Calculated properties

[harmonic transition-state theory on rev-vdW-DF2] reaction of adsorbed CuCl with adsorbed Si to give adsorbed Cu and adsorbed SiCl on the (111) surface of copper (remark: this method missed its lab check on barriers; the saddle is only one stage's, and another may be higher; DFT didn't follow the whole path): log₁₀(k_−1/s⁻¹), reverse step, per site with θ = 1 for each reacting adsorbate, T = 300 °C = 11.2
[transition-state theory on RPBE with r2SCAN+rVV10's prefactor] one adsorbed Au atom at a B-type step (triangular, {111}-like step face) on Au(111) (remark: the same calculation in r2SCAN+rVV10 missed its lab check on barriers; only a scale, as the barrier is under 3 kT): per-path rate constant for adatom hopping on the terrace at 250 °C = 1.6e+11 s⁻¹, per-path rate constant for adatom hopping on the terrace at 400 °C = 2.5e+11 s⁻¹
[r²SCAN] amorphous In-Ga-Zn oxide (In:Ga:Zn = 3:1:2), O atom (neighbours Zn at 2.01 Å (which has 4 O), Zn at 2.04 Å (4 O), In at 2.12 Å (5 O), In at 2.26 Å (6 O); H at 2.17 Å; 2.17 Å from the defect) at interstitial H (charge 0; as H on metal; nearest metals Zn at 1.8 Å, In at 2.3 Å, In at 2.8 Å, Zn at 3.0 Å and Ga at 3.1 Å) (remark: a learned potential made the glass; the structure isn't a minimum in HSE06; this form is never the stable one in HSE06): one-third of the trace of the ¹⁷O hyperfine tensor = -58.0 MHz, principal value of A(¹⁷O) with the smallest magnitude = -29.0 MHz, ¹⁷O HFC tensor principal value of intermediate magnitude = -30.0 MHz, principal ¹⁷O hyperfine coupling constant of largest magnitude = -114 MHz
[r2SCAN+rVV10] adsorbed molybdenum cluster of 4 atoms on single-layer WS₂, lowest-energy geometry found, no chemical reaction with the support (remark: this method missed its lab check): E_b/n relative to isolated adatoms (positive = attractive) = 1.96 eV, detachment energy of one atom to an isolated adatom = 3.34 eV, formation energy per atom relative to the bulk metal = 3.22 eV, average binding energy per atom of the supported cluster, free-atom reference (positive = bound) = 2.77 eV, energy cost of dividing into two surface-bound clusters with 2 and 2 atoms = 3.45 eV
[ωB97M-V//ωB97X-D3(BJ)] gas-phase dissociative electron attachment e⁻ + Zn(acac)2 → Zn(acac)⁻ + acac, acac: acetylacetonato (remark: not checked against measurements): E_th (thermochemical, 0 K) = 2.90 eV
[r²SCAN] low-density amorphous InGaZnO₄ (5.24 g/cm³) with one O atom replaced by F, in place of an O atom that had two Ga neighbors at 1.84 and 1.84 Å and one Zn neighbor at 2.04 Å (remark: a learned potential made the glass; not checked against measurements; one site in one model): ΔE for filling V_O with ½F₂ (q = 0 → +1, E_F = E_CBM, negative if favorable) = -4.07 eV, ΔE for filling V_O with ½F₂ (q = +2 → +1, E_F = E_CBM, negative if favorable) = -4.75 eV
[r2SCAN+rVV10] hydroxylated (101) face of α-cristobalite (SiO₂) bearing 4.9 Q³ silanols per nm², etch step (*O)Si(CH3)3 + HF(g) → *OH + SiF(CH3)3(g) (HF breaking the last Si-O back bond), in-plane cell area of 1.63 nm² (remark: not checked against measurements): initial-state adsorption energy E_ad (negative for binding) = -0.73 eV, reaction energy from separated reactants to separated products = -0.16 eV, E(adsorbed products) − E(separated reactants) = -0.75 eV, desorption energy of the gas-phase product = 0.59 eV
[RPBE//r2SCAN+rVV10] otherwise clean Si(001)-2×1, reaction H* + H* → H2(g) (recombinative desorption) at facing atoms of two dimer rows (Si-H and Ge-H), 2.36 nm² cell (remark: not checked against measurements; a bare dimer is flat rather than buckled in some state; a state with two lone dangling bonds may have a lower, spin-polarized form): reaction energy with products at infinite separation = 0.79 eV
[r2SCAN+rVV10] 2×1-reconstructed (100) face of silicon with one hydrogen atom chemisorbed on every dimer atom, band of the Si-H stretch of SiH bonded to three Si (4 modes per cell) at the reacting site before the step Si-H* + SiCl4 → Si-SiCl3* + HCl, simulation cell of 1.2 nm²: bond length averaged over the stretching bonds = 1.493 Å, Cartesian IFC between the bonded atoms in the bond direction = 16.1 eV/Å²
[rev-vdW-DF2] the reaction AlH(CH3)* → AlH* + CH3* on Al-terminated Al3Ta(110): length of the breaking Al-C bond in the transition state = 2.61 Å, ν‡ (magnitude of the imaginary frequency, fixed slab) = 73 cm^-1, Bader charge on the adsorbate in the transition state (net) = -0.87 e, ZPVE correction to the forward barrier height = -0.04 eV
[LDA] anatase-phase TiO₂ with 2 Ti replaced by Sc and 2 O replaced by F in a cell of 8 formula units, minimum-energy configuration among those examined, no residual stress, sp. gr. C2/m, anatase parent-cell axes (a ≤ b), monodomain at constant strain and 0 K (remark: the same calculation in r2SCAN+rVV10 missed its lab check): ΔD/(ε_0 ΔE) along b between E = ±1 MV/cm = 37.7, induced dielectric polarization P_ind (E ∥ b, 1 MV/cm) = 3.25 μC/cm2, ESD at 1 MV/cm along b = 1.60 J/cm³
[PBEsol] NiSi (Pnma), randomly placed interstitial N atoms, 12.0 per 100 lattice sites (remark: a cell changed shape, which a film might not allow): density = 5.85 g/cm^3, ΔV/V_0 vs. the defect-free crystal with equal site count (uncertainty ≥ 0.5 percentage points) = 8.0 %
[rev-vdW-DF2] β-Si₃N₄(0001) (NH₂: 6.0 nm⁻², NH: 6.0 nm⁻²), band of the rock of NH2 bonded to Si (mixed with the rock of CH2 bonded to C and N; rock of CH3 bonded to C; the 3rd highest in wavenumber of 3 such; one mode per cell) at the reacting site after the step N-H* + Hf(NEtMe)4 → N-Hf(NEtMe)3* + HNEtMe, simulation cell of 1.5 nm² (remark: not checked against measurements; the product may have lower forms): IR intensity per cell with the field normal to the surface = 0.1 km/mol
[scalar-relativistic r2SCAN] isolated He⁰–I⁰ atom pair, lowest state identified, spin-unrestricted SCF: expectation value of the total spin-squared operator S² at r = 1.4 Å = 0.75, expectation value of the total spin-squared operator S² at r = 1.5 Å = 0.75, expectation value of the total spin-squared operator S² at r = 1.6 Å = 0.75, expectation value of the total spin-squared operator S² at r = 1.8 Å = 0.75, expectation value of the total spin-squared operator S² at r = 2 Å = 0.76, expectation value of the total spin-squared operator S² at r = 2.2 Å = 0.76
[PBE0-D3(BJ)//ωB97X-D3(BJ)] gas-phase dissociative ionization e⁻ + GeCl3(OtBu) → GeCl2(OtBu)⁺ + Cl + 2 e⁻ (remark: not checked against measurements): E_th (thermochemical, 0 K) = 11.51 eV
[harmonic transition-state theory on optB88-vdW//rev-vdW-DF2] dissociation of adsorbed HCHO into adsorbed HCO and H on Mo(110) (remark: the same calculation in rev-vdW-DF2 missed its lab check on barriers): log10 k_f(200 °C) in s⁻¹ = 9.6, log10 k_f(300 °C) in s⁻¹ = 10.3, log10 k_f(400 °C) in s⁻¹ = 10.7, log₁₀(k_−1/s⁻¹), reverse step, per site with θ = 1 for each reacting adsorbate, T = 300 °C = 5.4, log10 of the reaction probability per incident gas molecule at 300 °C = 0.0
[HSE06 (partly with r2SCAN force constants) + T-matrix and Boltzmann transport] α-Ga2O3 (R-3c), Mg on Ga's site, charge -1, no free-carrier scattering, 1e20 defects/cm³, 300 K, relaxation-time approximation (remark: the same calculation in r2SCAN missed its lab check on dopants that give free carriers; the defect's scattering is probably a little low): frequency up to which the spectral thermal conductivity integrates to 50% of κ_lat = 2.6 THz, MFP below which phonons contribute 50% of the lattice thermal conductivity = 61 nm
[r²SCAN] C at the coincidence interface of Mo(110) with β-Si3N4(0001), one solute atom per 1.05 nm², matched at 15:2 surface cells, rotated by 19.5°, Si3N4 strained by 3.6% and 1.5% (remark: this method missed its lab check; an idealized interface, with no sites tried inside the Si3N4; the fracture surfaces are metastable; includes a transfer of charge that parted faces wouldn't have): Rice-Wang ΔW_sep per solute, solute retained on the cleaved Si₃N₄ surface (< 0 embrittling) = 2.35 eV, change in work of separation per unit area, solute on the Si₃N₄ fracture surface = 0.36 J m-2
[HISS] nitrogen vacancy near the Si₂N₂O/Si(001) interface, 1.7 Å from interface 2 in a-Si₂N₂O, coordinated by 3 Si (remark: one site in one model; a nearby site is lower; a lower state of another sort isn't counted; the same calculation in HSE06 missed its lab check): trap energy E_T − E_V for the +1/0 transition, referenced to the Si valence band = 0.83 eV
[PBEsol on rescaled r2SCAN geometries] CoSi2 (Fm-3m), free-standing 0.75 nm thick (110) film, 4 atomic layers, 300 K, current along [1-10] (remark: not checked against measurements): ballistic conductance per unit width = 7.30 G₀/nm, ballistic conductance per unit area = 0.753 ×10¹⁵ S/m², area-normalized ballistic conductance relative to bulk = 0.937, conductivity ratio σ/σ_bulk assuming equal, constant relaxation times = 0.576
[r²SCAN] O vacancy in a stack of amorphous HfO2 and amorphous SiO2 between TiN(001) electrodes with 1.7 more O per nm², 4.1 Å from the electrode's outer plane at interface 2 (with the amorphous SiO2), in the amorphous SiO2, at a site bonded to 2 Si, 8.6×10¹³ per cm² (remark: one site in one model; not checked against measurements): defect formation energy at the electrode Fermi level, referenced to O₂ molecules = 5.80 eV, E_scav(O), this site → interstitial in the electrode interior (negative = exothermic) = 7.33 eV, ΔE_scav for O from this site into a N vacancy already present in the electrode (< 0 favourable) = 1.22 eV, energy change on moving this site's O atom to the closer interface (negative if energetically favorable) = 3.25 eV
[BEEF-vdW on rescaled rev-vdW-DF2 geometries] H at a subsurface interstitial site of Si-terminated IrSi(011), axes b < a < c, the most weakly bound atom of an adsorbed layer of 10.2 H atoms/nm² (8 per cell), with the others left on the surface, most stable site up to 2.15 Å deep (remark: the same calculation in rev-vdW-DF2 missed its lab check on pure metals): energy relative to adsorbed H = 1.54 eV
[TASK] CsCl-type MgAg (remark: not checked against measurements): A_FS (sum of spin-up and spin-down) = 32.5 Å⁻², average carrier speed at the Fermi level = 14.9 ×10⁵ m/s, DOS at E_F = 0.251 states/(eV atom)
[LAK on r2SCAN geometries] amorphous In-Ga-Zn-O (In:Ga:Zn = 1:2:1), O atom (bonded to 1 In, 2 Ga and 1 Zn; 3.61 Å from the defect) at interstitial H (charge +1; as a hydroxyl; nearest metals Ga at 2.3 Å, Zn at 2.4 Å, Ga at 2.5 Å, Zn at 2.7 Å and Ga at 2.9 Å) (remark: such values missed their lab check; a learned potential made the glass): nuclear quadrupole coupling constant C_Q of ¹⁷O = -2.50 MHz
[transition-state theory on rev-vdW-DF2//r2SCAN+rVV10] bare Ru(0001) slab, reaction [C2H5O]* + MoO2Cl2 → Cl* + [C2H5O]MoO2Cl* at a full inhibitor layer of ethanol (bound by EtOH → C2H5O* + ½ H2; 5.7 per nm²), less one molecule per cell,, 1.57 nm² supercell, gas pressure 10 Pa (remark: not checked against measurements; the adsorbed precursor is ionized, so this holds only at about one per cell; with estimated vibrations): log10 of the site-normalised forward rate (s⁻¹) at 400 °C, reverse step neglected = 4.2
[RPBE//rev-vdW-DF2] AlH(CH₃)₂Cl* dissociation into AlH(CH₃)Cl* and CH₃* on the Al-terminated θ-CuAl₂(001) surface (remark: this method puts whole depositions too far uphill; an adsorbate has partly split): ΔE of reaction with adsorbates at infinite separation = -0.26 eV
[RPBE] Al₃Zr (I4/mmm), Si atom occupying a Zr lattice site, Al3Zr-type structure (remark: not checked against measurements): formation energy relative to the most stable Si site in the extreme Al-rich limit, where a native defect has zero formation energy = 0.13 eV, formation energy relative to the most stable Si site in the extreme Zr-rich limit, where a native defect has zero formation energy = 3.39 eV, formation energy above that of the most favorable Si site, for chemical potentials at the middle of their allowed range = 1.76 eV
[scalar-relativistic r2SCAN] isolated Li⁰–C⁰ atom pair, lowest state found, head-on (180° c.m. scattering), c.m. energies (remark: not checked against measurements): distance of closest approach at 1000 eV = 0.1348 Å, distance of closest approach at 3000 eV = 0.0615 Å
[RPBE] H at the coincidence interface of Cu(111) with O-terminated α-quartz SiO2(0001), one solute atom per 0.66 nm², matched at 4:1 surface cells, rotated by 0°, SiO2 strained by 2.8% and 2.8% (remark: not checked against measurements; an idealized interface, with no sites tried inside the SiO2): impurity segregation energy at the preferred site with respect to an interstitial position in bulk Cu (negative = exothermic) = -1.19 eV
[LC-ωPBE-D3(BJ)/SMD//B3LYP-D4] aqueous Ge-H bond oxidation with AcOOH as the oxidant in the Ge(SiH₃)₂F-H cluster used to model SiGe, extra explicit H2O: 3, etchant: 1 mol/L, reaction type: multistep oxidation (remark: this method missed its lab check; no saddle was found, so a constrained structure stands in for it): Gibbs free energy of the first transition state (Ge-O bond formation) relative to the separated reactants at 25 °C = 25.2 kJ/mol
[ωB97M-V//ωB97X-D3(BJ)] Cl atom loss from gas-phase YCl₂(SH)⁻ to give YCl(SH)⁻ (remark: not checked against measurements): energy change on dissociation at 0 K = 5.22 eV
[LAK on r2SCAN geometries] amorphous In-Ga-Zn-O (In:Ga:Zn = 4:2:3), O atom (neighbours Ga at 1.85 Å (which has 3 O), Zn at 2.03 Å (5 O), Zn at 2.07 Å (4 O), Zn at 2.22 Å (5 O); 3.2 Å from the defect) at an O vacancy (charge +1; the missing O was bonded to 1 In, 1 Ga and 2 Zn; nearest metals Ga at 1.9 Å, Zn at 2.2 Å, Zn at 2.2 Å, In at 2.9 Å and Ga at 3.2 Å) (remark: a learned potential made the glass; this form is never the stable one in HSE06): s-orbital spin population in the atom's PAW sphere = 0.004 electrons, p spin population ρ_p inside the atom's PAW sphere = 0.081 electrons